Crystal  Theory  Result
H3C–Si(μ-O)Si(NH)–H dimer structure subjected to −1% strain  VASP (PBE, initial state)  N 1s core-level shift -0.15 eV; Si 2p chemical shift for the right-hand atom 0.44 eV
H2N-Si-Si-CH3 dimer structure  r2SCAN ΔSCF with a full core hole  N 1s core-level shift 0.04 eV; ΔBE(Si 2p, left atom) 0.57 eV; Si 2p chemical shift for the right-hand atom 0.25 eV
Si–NH–Si dimer with H2N on the left Si atom and H on the right  Quantum ESPRESSO (PBE, equivalent core)  N 1s core-level shift 0.14 eV; ΔBE(Si 2p, left atom) 1.29 eV
H2N–Si–CH2–Si(O)–OH surface dimer under +0.5% strain  VASP (PBE, half hole)  N 1s core-level shift -0.63 eV; Si 2p chemical shift for the right-hand atom 1.68 eV
Si–Si dimer with H2N– on the left atom and –F on the right under +2% applied strain  VASP (PBE, initial state)  N 1s core-level shift -0.31 eV
dimer configuration F-Si-CH2-Si(NH)-F with −1% applied strain  VASP (PBE, initial state)  N 1s core-level shift 0.13 eV; ΔBE(Si 2p, left atom) 0.71 eV
HCC–Si(NH)–O–Si–Cl dimers at −1% strain  VASP (PBE, half hole)  N 1s core-level shift -1.37 eV; Si 2p chemical shift for the right-hand atom 1.70 eV
Si–NH–Si dimer with NC on the left Si atom and H on the right  Quantum ESPRESSO (PBE, equivalent core)  N 1s core-level shift -1.19 eV; ΔBE(Si 2p, left atom) 1.36 eV
NC–Si–O–Si(O)–CH3 surface dimer under +1.5% strain  VASP (PBE, half hole)  N 1s core-level shift -0.90 eV; Si 2p chemical shift for the right-hand atom 1.37 eV
HS–Si(O)–O–Si(O)–CN surface dimer at +0.5% strain  VASP (PBE, half hole)  N 1s core-level shift -0.80 eV; Si 2p chemical shift for the right-hand atom 1.92 eV
HO-Si(NH)-O-Si-CH3 dimer model with +1.5% imposed strain  Quantum ESPRESSO (PBE, equivalent core)  N 1s core-level shift -1.07 eV; Si 2p chemical shift for the right-hand atom 1.26 eV
Cl–Si(NH)–O–Si–NH2 dimer under +2% strain  r2SCAN ΔSCF with a full core hole  N 1s core-level shift -0.26 eV; Si 2p chemical shift for the right-hand atom 1.37 eV
surface of H3CO–Si(NH)–O–Si(O)–OCH3 dimer units  VASP (PBE, half hole)  N 1s core-level shift -1.65 eV; Si 2p chemical shift for the right-hand atom 2.05 eV
NC–Si–O–Si–Cl dimers at +2% strain  VASP (PBE, half hole)  N 1s core-level shift -1.12 eV; ΔBE(Si 2p, left atom) 1.40 eV
dimer-reconstructed H2N–Si(O)–O–Si–CH3 surface  VASP (PBE, initial state)  N 1s core-level shift -0.12 eV; Si 2p chemical shift for the right-hand atom 0.48 eV